Simulation summary

Q: What does PBE give for β-LiGaO2 ((010)-plane biaxial strain: +1%, cell clamped out of plane)?
A: The m_h* (harmonic average over directions) is 1.180 m_e, the ΔE vs. the undeformed cell is 1.166 meV atom⁻¹ and the mean biaxial stress (tension positive) is 2.004 GPa.

Task: estimate the PBEsol result for Ti12In2TlSn (space group P-6m2).
Answer: volume 17.5 A^3/atom

Q: What does PBEsol give for AuCuSn2 (space group Imm2) ((010)-plane biaxial strain: +2%, cell clamped out of plane)?
A: The electronic DOS in a window of about ±0.4 eV centered on the Fermi energy is 0.364 states/eV per atom, the ΔE vs. the undeformed cell is 9.649 meV atom⁻¹ and the mean biaxial stress (tension positive) is 3.577 GPa.

Task: estimate the PW91 result for Ga3AlP4 (space group Amm2) (under biaxial strain of -2% in the (001) plane).
Answer: volume 20.7 A^3/atom